Relaxed structures from a DFT study of the reaction O-SiH(NMe2)2* + H2O → O-SiH(NMe2)(OH)* + HNMe2 (co-reactant's ligand exchange; following O-H* + SiH(NMe2)3 → O-SiH(NMe2)2* + HNMe2; the grafted Si is bonded to one O of the surface) on hydroxylated monoclinic HfO2(-111), with 2.3 terminal OH and 2.3 bridging OH per nm²

They can include metastable forms, forms that only their symmetry keeps from distorting, and reference structures, such as a clean host or a free molecule. Many lattices were held, and may come from another functional. Learned potentials proposed many of the starting structures, and made any amorphous part.

A slab (4 C, 26 H, 36 Hf, 2 N, 79 O and 1 Si atoms), relaxed in r2SCAN+rVV10 with the first 45 atoms held:
148
Lattice="11.8704 0 0 -4.9449 11.0328 0 0 0 27.5" pbc="T T F"
H 5.751 0.775 6.004
H 0.148 4.439 6
H 6.411 8.122 6.001
O 6.536 0.742 6.556
O 0.933 4.409 6.553
O 7.196 8.091 6.554
H 7.313 2.317 6.789
H 1.708 5.995 6.787
H -3.897 9.674 6.787
O 7.827 3.063 7.194
O 2.221 6.74 7.193
O -3.384 10.418 7.194
O 10.59 0.437 7.717
O 4.985 4.115 7.717
O -0.62 7.793 7.717
O 4.18 0.523 7.891
O -1.425 4.201 7.891
O 4.84 7.878 7.891
O 1.743 1.992 8.309
Hf 9.5 2.307 8.263
O 8.008 5.67 8.308
Hf 3.895 5.984 8.263
O 2.403 9.348 8.307
Hf -1.71 9.662 8.263
Hf 6.26 0.164 8.485
O 8.253 0.694 8.528
Hf 3.756 2.563 8.468
Hf 0.655 3.841 8.484
O 2.648 4.372 8.528
Hf -1.849 6.241 8.467
Hf 6.92 7.519 8.484
O -2.957 8.05 8.527
Hf 4.416 9.918 8.467
Hf 0.508 0.409 8.787
Hf 6.774 4.087 8.787
Hf 1.168 7.764 8.787
O 5.817 2.116 9.188
O 0.213 5.793 9.187
O 6.478 9.47 9.187
O -0.556 2.245 9.378
O 5.71 5.923 9.378
O 0.104 9.6 9.378
O 8.502 3.201 9.728
O 2.897 6.879 9.728
O -2.708 10.556 9.728
O 3.699 2.755 10.429
O -1.908 6.457 10.441
O 4.362 10.122 10.433
O 6.605 0.145 10.787
O 1.005 3.826 10.786
O 7.285 7.503 10.795
O 0.207 0.293 10.939
O 6.477 3.982 10.937
O 0.866 7.664 10.945
Hf 5.496 1.971 11.285
Hf -0.131 5.67 11.31
Hf 6.163 9.331 11.288
Hf -0.268 2.275 11.529
Hf 6.001 5.967 11.537
O 4.223 0.412 11.629
O -1.387 4.084 11.595
O 4.887 7.772 11.589
Hf 0.382 9.64 11.601
O 9.625 1.675 11.674
Hf 8.51 3.489 11.746
O 4.023 5.371 11.67
Hf 2.905 7.193 11.738
O -1.586 9.031 11.691
Hf -2.691 10.832 11.754
Hf 8.357 0.115 11.975
Hf 2.762 3.805 11.95
Hf -2.829 7.46 12.027
O 1.785 1.776 12.347
O 8.034 5.475 12.364
O 2.412 9.17 12.356
O 7.226 1.943 12.498
O 1.64 5.645 12.486
O -3.971 9.303 12.508
O 4.564 3.02 12.817
O 5.192 10.32 12.846
O -1.068 6.646 12.876
O -0.271 2.545 13.546
O 5.996 6.262 13.576
O 0.327 9.886 13.646
O 8.794 3.49 13.884
O 3.232 7.215 13.881
O 2.43 3.691 14.027
O -2.368 10.853 13.998
O 8.035 0.002 14.075
O -3.153 7.353 14.153
Hf 1.47 1.697 14.464
Hf 7.738 5.352 14.483
Hf 2.091 9.058 14.49
O 0.017 5.027 14.722
Hf 2.003 5.624 14.71
O 5.592 1.429 14.797
Hf 7.594 1.933 14.793
Hf 4.501 3.267 14.765
Hf -3.639 9.319 14.812
Hf 5.135 10.578 14.801
O 0.21 0.134 14.893
Hf -1.091 6.808 14.926
O 0.934 7.432 14.914
O 6.27 8.771 14.855
Hf -1.269 3.45 15.011
O 6.514 3.789 14.979
Hf 4.989 7.172 15.032
Hf -0.613 10.936 15.21
O 9.665 1.57 15.406
O 4.042 5.278 15.4
O 3.262 1.786 15.487
O 9.493 5.237 15.524
O -1.507 8.82 15.619
O 3.912 9.016 15.554
O 0.421 2.702 16.075
O 6.669 6.36 16.112
O 1.161 10.098 16.082
H 0.939 3.443 16.467
H 1.689 10.831 16.498
H 7.191 6.986 16.636
O 7.345 1.374 16.742
O 1.701 5.089 16.711
O -3.561 9.253 16.778
H 0.369 5.915 17.094
O -0.507 6.404 17.061
H 1.49 0.588 17.189
H 8.162 1.345 17.249
H 2.498 5.094 17.25
Si -2.011 9.092 17.419
H -0.388 7.281 17.509
N -1.484 10.843 17.462
H -0.589 8.633 17.738
C 2.341 0.696 17.857
H 2.664 1.739 17.857
H 4.955 1.083 18.275
H 0.411 10.387 18.309
C 4.551 0.076 18.429
H 7.273 8.709 18.638
H 2.007 0.427 18.868
N -2.548 8.37 18.918
C 7.945 8.251 19.362
H 4.166 0.008 19.455
H 7.66 7.196 19.501
H -0.615 7.904 19.604
C -1.658 7.812 19.914
H -1.875 6.748 20.094
H 7.802 8.748 20.333
H -1.761 8.336 20.876

A slab (4 C, 26 H, 36 Hf, 2 N, 79 O and 1 Si atoms), relaxed in r2SCAN+rVV10 with the first 45 atoms held:
148
Lattice="11.8704 0 0 -4.9449 11.0328 0 0 0 27.5" pbc="T T F"
H 5.751 0.775 6.004
H 0.148 4.439 6
H 6.411 8.122 6.001
O 6.536 0.742 6.556
O 0.933 4.409 6.553
O 7.196 8.091 6.554
H 7.313 2.317 6.789
H 1.708 5.995 6.787
H -3.897 9.674 6.787
O 7.827 3.063 7.194
O 2.221 6.74 7.193
O -3.384 10.418 7.194
O 10.59 0.437 7.717
O 4.985 4.115 7.717
O -0.62 7.793 7.717
O 4.18 0.523 7.891
O -1.425 4.201 7.891
O 4.84 7.878 7.891
O 1.743 1.992 8.309
Hf 9.5 2.307 8.263
O 8.008 5.67 8.308
Hf 3.895 5.984 8.263
O 2.403 9.348 8.307
Hf -1.71 9.662 8.263
Hf 6.26 0.164 8.485
O 8.253 0.694 8.528
Hf 3.756 2.563 8.468
Hf 0.655 3.841 8.484
O 2.648 4.372 8.528
Hf -1.849 6.241 8.467
Hf 6.92 7.519 8.484
O -2.957 8.05 8.527
Hf 4.416 9.918 8.467
Hf 0.508 0.409 8.787
Hf 6.774 4.087 8.787
Hf 1.168 7.764 8.787
O 5.817 2.116 9.188
O 0.213 5.793 9.187
O 6.478 9.47 9.187
O -0.556 2.245 9.378
O 5.71 5.923 9.378
O 0.104 9.6 9.378
O 8.502 3.201 9.728
O 2.897 6.879 9.728
O -2.708 10.556 9.728
O 3.697 2.765 10.429
O -1.91 6.457 10.438
O 4.367 10.121 10.434
O 6.608 0.142 10.781
O 1.004 3.828 10.781
O 7.285 7.506 10.794
O 0.211 0.291 10.941
O 6.476 3.984 10.936
O 0.865 7.663 10.944
Hf 5.489 1.974 11.284
Hf -0.129 5.668 11.305
Hf 6.164 9.329 11.291
Hf -0.267 2.275 11.525
Hf 5.998 5.968 11.534
O 4.22 0.415 11.62
O -1.385 4.082 11.601
O 4.884 7.773 11.594
Hf 0.388 9.642 11.591
O 9.627 1.669 11.667
Hf 8.509 3.484 11.744
O 4.021 5.373 11.674
Hf 2.9 7.185 11.748
O -1.586 9.036 11.696
Hf -2.692 10.838 11.757
Hf 8.358 0.11 11.975
Hf 2.753 3.813 11.961
Hf -2.828 7.463 12.023
O 1.784 1.788 12.347
O 8.034 5.474 12.365
O 2.422 9.162 12.358
O 7.222 1.934 12.485
O 1.627 5.644 12.495
O -3.969 9.298 12.529
O 4.557 3.027 12.816
O -1.073 6.646 12.864
O 5.21 10.324 12.853
O -0.266 2.534 13.548
O 5.995 6.274 13.57
O 0.362 9.916 13.621
O 8.789 3.453 13.864
O 3.205 7.209 13.907
O 2.428 3.704 14.042
O -2.385 10.882 13.983
O 8.044 -0.001 14.075
O -3.135 7.353 14.161
Hf 1.476 1.706 14.475
Hf 7.736 5.343 14.479
Hf 2.083 9.055 14.502
O 5.599 1.456 14.777
Hf 7.591 1.931 14.78
Hf 4.503 3.279 14.766
O 0.002 5.049 14.775
Hf 1.988 5.624 14.786
Hf -3.618 9.31 14.833
Hf 5.146 10.573 14.807
Hf -1.109 6.8 14.909
O 6.293 8.773 14.89
O 0.236 0.117 14.977
Hf -1.274 3.424 15.011
O 6.515 3.799 14.978
Hf 4.994 7.165 15.035
O 0.911 7.433 15.012
Hf -0.616 10.951 15.176
O 9.673 1.556 15.418
O 4.064 5.288 15.423
O 3.267 1.8 15.501
O 9.496 5.171 15.476
O -1.381 8.934 15.478
O 3.921 9.019 15.549
O 0.425 2.715 16.079
O 6.704 6.383 16.109
O 1.172 10.137 16.069
H 0.934 3.48 16.461
H 7.271 7.079 16.493
H 1.7 10.87 16.481
O 7.353 1.41 16.745
O 1.712 5.023 16.734
O -3.413 8.861 16.774
H 1.301 0.234 17.119
O -1.57 7.023 17.077
H 8.183 1.371 17.229
H 2.533 4.968 17.234
Si -1.771 8.852 17.236
N -1.587 10.745 17.377
H -0.758 6.791 17.547
C 2.156 0.481 17.744
H 2.344 1.554 17.665
H 4.836 1.194 17.798
H -0.398 8.776 17.869
C 4.451 0.251 18.211
H 0.331 10.576 18.271
H 7.47 7.766 18.744
H 1.878 0.267 18.787
H 4.096 0.473 19.226
H -2.167 7.435 19.2
N -2.459 8.41 19.226
H 7.569 9.416 19.358
C 7.957 8.404 19.477
H -0.673 9.095 20.093
C -1.737 9.065 20.328
H -2.106 10.085 20.436
H 7.741 8.045 20.49
H -1.895 8.537 21.275

A slab (4 C, 26 H, 36 Hf, 2 N, 79 O and 1 Si atoms), relaxed in r2SCAN+rVV10 with the first 45 atoms held:
148
Lattice="11.8704 0 0 -4.9449 11.0328 0 0 0 27.5" pbc="T T F"
H 5.751 0.775 6.004
H 0.148 4.439 6
H 6.411 8.122 6.001
O 6.536 0.742 6.556
O 0.933 4.409 6.553
O 7.196 8.091 6.554
H 7.313 2.317 6.789
H 1.708 5.995 6.787
H -3.897 9.674 6.787
O 7.827 3.063 7.194
O 2.221 6.74 7.193
O -3.384 10.418 7.194
O 10.59 0.437 7.717
O 4.985 4.115 7.717
O -0.62 7.793 7.717
O 4.18 0.523 7.891
O -1.425 4.201 7.891
O 4.84 7.878 7.891
O 1.743 1.992 8.309
Hf 9.5 2.307 8.263
O 8.008 5.67 8.308
Hf 3.895 5.984 8.263
O 2.403 9.348 8.307
Hf -1.71 9.662 8.263
Hf 6.26 0.164 8.485
O 8.253 0.694 8.528
Hf 3.756 2.563 8.468
Hf 0.655 3.841 8.484
O 2.648 4.372 8.528
Hf -1.849 6.241 8.467
Hf 6.92 7.519 8.484
O -2.957 8.05 8.527
Hf 4.416 9.918 8.467
Hf 0.508 0.409 8.787
Hf 6.774 4.087 8.787
Hf 1.168 7.764 8.787
O 5.817 2.116 9.188
O 0.213 5.793 9.187
O 6.478 9.47 9.187
O -0.556 2.245 9.378
O 5.71 5.923 9.378
O 0.104 9.6 9.378
O 8.502 3.201 9.728
O 2.897 6.879 9.728
O -2.708 10.556 9.728
O 3.697 2.77 10.431
O -1.901 6.447 10.434
O 4.365 10.122 10.432
O 6.611 0.154 10.783
O 1.01 3.835 10.784
O 7.275 7.507 10.795
O 0.206 0.294 10.936
O 6.466 3.978 10.939
O 0.865 7.655 10.947
Hf 5.495 1.977 11.284
Hf -0.108 5.655 11.283
Hf 6.152 9.334 11.287
Hf -0.271 2.28 11.536
O 4.217 0.411 11.588
O -1.379 4.086 11.596
Hf 5.991 5.96 11.578
O 4.885 7.768 11.602
Hf 0.386 9.643 11.58
O 9.628 1.682 11.677
Hf 8.508 3.494 11.748
O 4.014 5.364 11.69
Hf 2.912 7.184 11.749
O -1.587 9.027 11.702
Hf -2.689 10.848 11.748
Hf 8.358 0.124 11.973
Hf 2.755 3.795 11.977
Hf -2.852 7.456 11.986
O 1.762 1.793 12.333
O 8.033 5.467 12.34
O 2.434 9.163 12.335
O 7.229 1.957 12.501
O 1.632 5.642 12.517
O -3.974 9.308 12.517
O 4.536 2.985 12.826
O -1.07 6.62 12.845
O 5.215 10.348 12.839
O -0.274 2.561 13.574
O 5.99 6.227 13.608
O 0.394 9.95 13.597
O 8.812 3.516 13.907
O 3.228 7.244 13.936
O -2.402 10.911 13.934
O 8.048 0.017 14.055
O 2.385 3.652 14.065
O -3.204 7.314 14.075
Hf 1.481 1.688 14.47
Hf 7.725 5.357 14.488
Hf 2.113 9.073 14.473
Hf 2.034 5.63 14.747
Hf -3.613 9.288 14.735
O 5.598 1.38 14.806
Hf 7.582 1.928 14.803
Hf 4.5 3.208 14.781
Hf -1.102 6.872 14.794
O 6.261 8.761 14.843
Hf 5.158 10.595 14.796
O 0.042 5.063 14.891
O 0.906 7.459 14.937
O 0.249 0.102 14.982
Hf -1.27 3.472 15.034
O 6.516 3.758 14.992
Hf 4.984 7.173 15.148
O -1.519 8.882 15.193
Hf -0.636 10.844 15.176
O 4.065 5.182 15.258
O 9.672 1.59 15.43
O 3.251 1.711 15.545
O -2.341 5.319 15.555
O 3.91 9.118 15.557
O 0.416 2.667 16.126
O 6.738 6.355 16.099
O 1.141 10.049 16.088
H 1.66 10.805 16.48
H 0.963 3.343 16.555
H 7.25 7.029 16.58
O 7.345 1.306 16.745
O -3.607 8.855 16.749
O 2.008 5.502 16.829
H 8.177 1.267 17.225
H 3.284 6.371 17.196
O 4.051 7.048 17.183
H 1.555 0.418 17.308
H 1.199 5.802 17.257
H 3.659 7.92 17.33
H -1.197 7.824 17.432
N -1.492 10.483 17.511
Si -2.271 8.844 17.65
H 2.86 1.447 17.914
C 2.435 0.443 17.953
H 5.116 0.495 18.329
H 0.345 9.769 18.305
C -0.362 10.582 18.471
H 2.121 0.228 18.984
H 7.191 9.266 19.015
N -2.738 8.526 19.266
H -0.737 10.541 19.502
H -0.904 7.645 19.775
C 7.823 8.843 19.798
C -1.854 7.925 20.24
H 7.327 7.94 20.183
H -3.987 9.566 20.627
H -2.3 7.016 20.669
H -1.63 8.608 21.073

A slab (4 C, 26 H, 36 Hf, 2 N, 79 O and 1 Si atoms), relaxed in r2SCAN+rVV10 with the first 45 atoms held:
148
Lattice="11.8704 0 0 -4.9449 11.0328 0 0 0 27.5" pbc="T T F"
H 5.751 0.775 6.004
H 0.148 4.439 6
H 6.411 8.122 6.001
O 6.536 0.742 6.556
O 0.933 4.409 6.553
O 7.196 8.091 6.554
H 7.313 2.317 6.789
H 1.708 5.995 6.787
H -3.897 9.674 6.787
O 7.827 3.063 7.194
O 2.221 6.74 7.193
O -3.384 10.418 7.194
O 10.59 0.437 7.717
O 4.985 4.115 7.717
O -0.62 7.793 7.717
O 4.18 0.523 7.891
O -1.425 4.201 7.891
O 4.84 7.878 7.891
O 1.743 1.992 8.309
Hf 9.5 2.307 8.263
O 8.008 5.67 8.308
Hf 3.895 5.984 8.263
O 2.403 9.348 8.307
Hf -1.71 9.662 8.263
Hf 6.26 0.164 8.485
O 8.253 0.694 8.528
Hf 3.756 2.563 8.468
Hf 0.655 3.841 8.484
O 2.648 4.372 8.528
Hf -1.849 6.241 8.467
Hf 6.92 7.519 8.484
O -2.957 8.05 8.527
Hf 4.416 9.918 8.467
Hf 0.508 0.409 8.787
Hf 6.774 4.087 8.787
Hf 1.168 7.764 8.787
O 5.817 2.116 9.188
O 0.213 5.793 9.187
O 6.478 9.47 9.187
O -0.556 2.245 9.378
O 5.71 5.923 9.378
O 0.104 9.6 9.378
O 8.502 3.201 9.728
O 2.897 6.879 9.728
O -2.708 10.556 9.728
O 3.707 2.77 10.434
O -1.906 6.443 10.429
O 4.36 10.126 10.435
O 6.616 0.157 10.796
O 1.006 3.828 10.784
O 7.273 7.511 10.782
O 0.204 0.301 10.942
O 6.471 3.97 10.938
O 0.863 7.657 10.942
Hf 5.498 1.979 11.287
Hf -0.109 5.653 11.285
Hf 6.151 9.335 11.283
Hf 5.996 5.956 11.537
O 4.223 0.415 11.588
Hf -0.275 2.283 11.574
O -1.385 4.086 11.597
O 4.884 7.764 11.599
Hf 0.385 9.644 11.584
O 9.617 1.676 11.691
O 4.024 5.353 11.682
Hf 2.903 7.167 11.747
O -1.585 9.043 11.697
Hf -2.691 10.866 11.747
Hf 8.519 3.493 11.751
Hf 8.356 0.109 11.991
Hf 2.751 3.794 11.976
Hf -2.846 7.471 11.968
O 1.771 1.809 12.334
O 8.029 5.468 12.332
O 2.428 9.144 12.341
O 7.234 1.957 12.534
O 1.626 5.628 12.499
O -3.972 9.321 12.501
O 4.552 2.968 12.845
O -1.067 6.657 12.825
O 5.197 10.328 12.839
O -0.283 2.543 13.601
O 5.989 6.233 13.568
O 0.404 9.964 13.611
O 8.83 3.556 13.942
O 3.203 7.191 13.907
O -2.393 10.924 13.929
O -3.212 7.333 14.044
O 2.436 3.683 14.062
O 3.061 10.997 14.087
Hf 1.454 1.706 14.48
Hf 7.745 5.378 14.475
Hf 2.123 9.033 14.474
Hf -3.604 9.301 14.717
Hf 7.634 1.942 14.762
Hf 4.507 3.234 14.794
O -0.016 5.057 14.787
Hf 1.977 5.601 14.801
Hf -1.106 6.891 14.78
O 6.285 8.733 14.799
Hf 5.156 10.548 14.796
O 6.513 3.795 14.947
O 0.251 0.084 14.982
O 5.636 1.414 14.958
Hf 4.997 7.147 15.031
O 0.907 7.44 14.977
Hf -1.277 3.48 15.161
O -1.517 8.901 15.187
Hf -0.64 10.862 15.172
O 9.671 1.492 15.271
O 4.066 5.254 15.419
O 3.266 1.723 15.53
O -2.366 5.424 15.567
O 3.922 8.998 15.56
O 0.481 2.69 16.092
O 6.685 6.375 16.116
O 1.138 10.008 16.105
H 0.98 3.436 16.517
H 7.217 7.096 16.507
H 1.687 10.643 16.588
O 1.731 5.025 16.745
O -3.615 8.823 16.726
O 7.632 1.843 16.848
H 8.905 2.697 17.215
O 9.688 3.356 17.207
H 2.554 4.994 17.242
H 1.527 0.384 17.281
H 6.825 2.155 17.269
H 9.322 4.232 17.392
H -1.186 7.81 17.391
N -1.511 10.469 17.499
Si -2.27 8.811 17.616
C 2.402 0.418 17.933
H 2.812 1.428 17.893
H 0.32 9.762 18.312
H 5.062 0.491 18.364
C -0.4 10.563 18.476
H 2.081 0.202 18.961
H 7.215 9.244 19.038
N -2.72 8.467 19.234
H -0.786 10.505 19.502
H -0.894 7.537 19.687
C 7.86 8.803 19.8
C -1.828 7.827 20.176
H 7.361 7.905 20.192
H -2.284 6.918 20.593
H -3.919 9.517 20.634
H -1.576 8.486 21.021

A slab (4 C, 26 H, 36 Hf, 2 N, 79 O and 1 Si atoms), relaxed in r2SCAN+rVV10 with the first 45 atoms held:
148
Lattice="11.8704 0 0 -4.9449 11.0328 0 0 0 27.5" pbc="T T F"
H 5.751 0.775 6.004
H 0.148 4.439 6
H 6.411 8.122 6.001
O 6.536 0.742 6.556
O 0.933 4.409 6.553
O 7.196 8.091 6.554
H 7.313 2.317 6.789
H 1.708 5.995 6.787
H -3.897 9.674 6.787
O 7.827 3.063 7.194
O 2.221 6.74 7.193
O -3.384 10.418 7.194
O 10.59 0.437 7.717
O 4.985 4.115 7.717
O -0.62 7.793 7.717
O 4.18 0.523 7.891
O -1.425 4.201 7.891
O 4.84 7.878 7.891
O 1.743 1.992 8.309
Hf 9.5 2.307 8.263
O 8.008 5.67 8.308
Hf 3.895 5.984 8.263
O 2.403 9.348 8.307
Hf -1.71 9.662 8.263
Hf 6.26 0.164 8.485
O 8.253 0.694 8.528
Hf 3.756 2.563 8.468
Hf 0.655 3.841 8.484
O 2.648 4.372 8.528
Hf -1.849 6.241 8.467
Hf 6.92 7.519 8.484
O -2.957 8.05 8.527
Hf 4.416 9.918 8.467
Hf 0.508 0.409 8.787
Hf 6.774 4.087 8.787
Hf 1.168 7.764 8.787
O 5.817 2.116 9.188
O 0.213 5.793 9.187
O 6.478 9.47 9.187
O -0.556 2.245 9.378
O 5.71 5.923 9.378
O 0.104 9.6 9.378
O 8.502 3.201 9.728
O 2.897 6.879 9.728
O -2.708 10.556 9.728
O 3.695 2.764 10.429
O -1.904 6.444 10.436
O 4.364 10.118 10.432
O 6.61 0.149 10.783
O 1.006 3.834 10.783
O 7.275 7.508 10.796
O 0.206 0.294 10.936
O 6.468 3.979 10.938
O 0.865 7.655 10.945
Hf 5.496 1.974 11.281
Hf -0.111 5.658 11.287
Hf 6.153 9.333 11.288
Hf -0.272 2.278 11.537
O 4.219 0.41 11.596
O -1.38 4.088 11.608
Hf 5.992 5.96 11.577
O 4.886 7.768 11.607
Hf 0.384 9.64 11.58
O 9.625 1.682 11.672
Hf 8.506 3.494 11.748
O 4.016 5.363 11.685
Hf 2.912 7.181 11.748
O -1.591 9.031 11.694
Hf -2.69 10.85 11.749
Hf 8.358 0.122 11.971
Hf 2.754 3.795 11.971
Hf -2.851 7.459 11.991
O 1.762 1.794 12.335
O 8.029 5.468 12.346
O 2.433 9.157 12.339
O 7.229 1.956 12.497
O 1.636 5.64 12.511
O -3.974 9.308 12.521
O 4.541 2.99 12.814
O -1.064 6.647 12.846
O 5.218 10.352 12.837
O -0.284 2.534 13.573
O 5.983 6.227 13.611
O 0.387 9.924 13.602
O 8.803 3.517 13.907
O 3.219 7.231 13.939
O -2.406 10.915 13.941
O 8.042 0.011 14.05
O 2.391 3.65 14.055
O -3.21 7.31 14.081
Hf 1.474 1.694 14.478
Hf 7.721 5.357 14.493
Hf 2.108 9.065 14.476
Hf -3.617 9.287 14.739
O 5.595 1.371 14.789
Hf 7.581 1.922 14.798
Hf 4.508 3.2 14.765
O 0.024 5.054 14.8
Hf 2.015 5.613 14.753
Hf -1.1 6.866 14.804
O 6.255 8.755 14.84
Hf 5.158 10.598 14.793
O 0.249 0.102 14.997
Hf -1.274 3.473 15.027
O 6.516 3.754 14.996
O 0.921 7.436 15
Hf 4.974 7.167 15.141
O -1.521 8.879 15.19
Hf -0.641 10.839 15.179
O 4.075 5.169 15.277
O 9.662 1.585 15.423
O 3.254 1.72 15.55
O -2.342 5.32 15.559
O 3.907 9.125 15.552
O 0.408 2.702 16.116
O 6.713 6.356 16.116
O 1.14 10.05 16.087
H 0.897 3.448 16.515
H 1.657 10.81 16.476
H 7.234 7.038 16.576
O 7.332 1.307 16.741
O -3.618 8.85 16.75
O 1.912 5.224 16.811
H 2.646 4.669 17.099
O 3.864 7.102 17.139
H 8.161 1.272 17.229
H 3.1 6.459 17.184
H 3.502 7.997 17.229
H 1.541 0.417 17.305
H -1.216 7.822 17.439
N -1.506 10.481 17.507
Si -2.285 8.84 17.658
C 2.423 0.443 17.948
H 2.847 1.446 17.904
H 5.107 0.489 18.322
H 0.326 9.761 18.306
C -0.376 10.579 18.467
H 2.111 0.232 18.98
H 7.18 9.294 19.025
N -2.755 8.535 19.275
H -0.751 10.544 19.498
H -0.938 7.615 19.778
C 7.816 8.884 19.812
C -1.872 7.933 20.25
H 7.314 7.996 20.226
H -3.978 9.626 20.622
H -2.337 7.046 20.705
H -1.619 8.628 21.065

A slab (4 C, 26 H, 36 Hf, 2 N, 79 O and 1 Si atoms), relaxed in r2SCAN+rVV10 with the first 45 atoms held:
148
Lattice="11.8704 0 0 -4.9449 11.0328 0 0 0 27.5" pbc="T T F"
H 5.751 0.775 6.004
H 0.148 4.439 6
H 6.411 8.122 6.001
O 6.536 0.742 6.556
O 0.933 4.409 6.553
O 7.196 8.091 6.554
H 7.313 2.317 6.789
H 1.708 5.995 6.787
H -3.897 9.674 6.787
O 7.827 3.063 7.194
O 2.221 6.74 7.193
O -3.384 10.418 7.194
O 10.59 0.437 7.717
O 4.985 4.115 7.717
O -0.62 7.793 7.717
O 4.18 0.523 7.891
O -1.425 4.201 7.891
O 4.84 7.878 7.891
O 1.743 1.992 8.309
Hf 9.5 2.307 8.263
O 8.008 5.67 8.308
Hf 3.895 5.984 8.263
O 2.403 9.348 8.307
Hf -1.71 9.662 8.263
Hf 6.26 0.164 8.485
O 8.253 0.694 8.528
Hf 3.756 2.563 8.468
Hf 0.655 3.841 8.484
O 2.648 4.372 8.528
Hf -1.849 6.241 8.467
Hf 6.92 7.519 8.484
O -2.957 8.05 8.527
Hf 4.416 9.918 8.467
Hf 0.508 0.409 8.787
Hf 6.774 4.087 8.787
Hf 1.168 7.764 8.787
O 5.817 2.116 9.188
O 0.213 5.793 9.187
O 6.478 9.47 9.187
O -0.556 2.245 9.378
O 5.71 5.923 9.378
O 0.104 9.6 9.378
O 8.502 3.201 9.728
O 2.897 6.879 9.728
O -2.708 10.556 9.728
O 3.7 2.774 10.436
O -1.902 6.448 10.433
O 4.364 10.128 10.435
O 6.609 0.154 10.796
O 1.015 3.83 10.787
O 7.275 7.511 10.782
O 0.207 0.297 10.94
O 6.47 3.975 10.939
O 0.866 7.656 10.947
Hf 5.478 1.988 11.31
Hf -0.104 5.653 11.289
Hf 6.15 9.334 11.288
Hf -0.267 2.284 11.536
Hf 5.995 5.959 11.537
O 4.215 0.411 11.598
O -1.38 4.088 11.592
O 4.881 7.771 11.593
Hf 0.386 9.646 11.582
O 9.625 1.676 11.676
Hf 8.515 3.491 11.741
O 4.026 5.364 11.69
Hf 2.902 7.175 11.747
O -1.59 9.037 11.693
Hf -2.694 10.854 11.751
Hf 8.357 0.113 11.982
Hf 2.775 3.79 12.003
Hf -2.847 7.467 11.978
O 1.761 1.802 12.347
O 8.034 5.471 12.331
O 2.433 9.157 12.345
O 7.238 1.949 12.513
O 1.634 5.629 12.511
O -3.978 9.305 12.512
O -1.069 6.657 12.838
O 4.537 2.973 12.865
O 5.204 10.336 12.854
O -0.295 2.539 13.57
O 6.008 6.278 13.562
O 0.393 9.935 13.608
O 8.833 3.528 13.893
O 3.197 7.218 13.906
O -2.415 10.899 13.927
O 2.429 3.674 14.097
O -3.206 7.319 14.079
O 3.089 11.028 14.088
Hf 1.458 1.693 14.482
Hf 7.75 5.365 14.462
Hf 2.108 9.049 14.483
Hf 7.585 1.951 14.746
Hf -3.606 9.297 14.74
O 5.596 1.396 14.839
O 6.514 3.8 14.829
O -0.004 5.059 14.75
Hf 1.986 5.616 14.797
Hf -1.11 6.871 14.797
O 6.276 8.762 14.834
Hf 5.149 10.573 14.814
Hf 4.477 3.223 14.892
O 0.233 0.105 14.988
Hf -1.261 3.469 15.041
Hf 4.99 7.167 15.015
O 0.905 7.445 15.003
O -1.518 8.882 15.205
Hf -0.65 10.852 15.172
O 9.623 1.573 15.428
O 4.057 5.3 15.411
O 3.228 1.672 15.524
O -2.353 5.323 15.572
O 3.918 9.026 15.56
O 0.41 2.705 16.1
O 6.659 6.336 16.121
O 1.142 10.056 16.096
H 0.934 3.467 16.481
H 1.641 10.772 16.531
H 7.192 7.031 16.551
O 1.715 4.977 16.723
O 7.256 1.694 16.799
O -3.63 8.893 16.753
H 5.958 2.641 17.131
O 5.138 3.234 17.098
H 5.483 4.135 17.194
H 2.524 4.899 17.239
H 1.562 0.485 17.342
H 8.057 1.718 17.333
H -1.264 7.854 17.511
N -1.504 10.51 17.526
Si -2.319 8.89 17.693
H 2.902 1.498 17.898
C 2.456 0.505 17.968
H 0.324 9.758 18.308
H 5.115 0.492 18.353
C -0.369 10.58 18.482
H 2.159 0.316 19.008
H 7.116 9.409 18.969
N -2.841 8.63 19.304
H -0.74 10.537 19.514
C 7.719 9.01 19.787
H -1.053 7.703 19.89
H 7.191 8.141 20.208
C -1.998 8.043 20.322
H -4.091 9.772 20.579
H -2.489 7.173 20.783
H -1.766 8.756 21.128
